{"formula": "Zr4N5", "sg": "R-3m", "xc": "DFT-r2SCAN", "average volume per atom [Å³ per atom]": 12}
{"formula": "ScAsS", "sg": "P4/nmm", "xc": "DFT-r2SCAN", "ΔH_f [eV per atom]": -1.5}
{"formula": "V9W3Au6C8", "sg": "P31m", "xc": "DFT-r2SCAN", "bulk modulus K [GPa]": 217}
{"formula": "AgOsO3", "sg": "R-3c", "xc": "DFT-r2SCAN", "bulk modulus K [GPa]": 221}
{"formula": "AcRh2Ge", "sg": "Cmcm", "xc": "DFT-r2SCAN", "net magnetic moment μ [μ_B/atom]": 0.0}
{"formula": "Be4BCl3F8", "sg": "Amm2", "case": "(102) surface", "xc": "DFT-r2SCAN", "surface energy σ [J/m2]": 0.4}
{"formula": "(100) NaTi4S8 surface", "sg": "F-43m", "xc": "DFT-r2SCAN", "work function φ [eV]": 5.3}
{"formula": "Ac6O5I6", "sg": "Pmm2", "xc": "r2SCAN+rVV10", "average volume per atom [Å³ per atom]": 30}
{"formula": "Be2GaPN4", "sg": "Pnma", "xc": "DFT-HSE06", "calculated minimum direct energy gap [eV]": 6.35}
{"formula": "Cs2Sc6S9", "sg": "P-31m", "xc": "DFT-r2SCAN", "average volume per atom [Å³ per atom]": 24}
{"formula": "TaSi4N7", "sg": "F-43m", "xc": "DFT-HSE06", "average volume per atom [Å³ per atom]": 11}
{"formula": "HfZr3O8", "sg": "I-42m", "xc": "DFT-r2SCAN", "ε(0)": 64}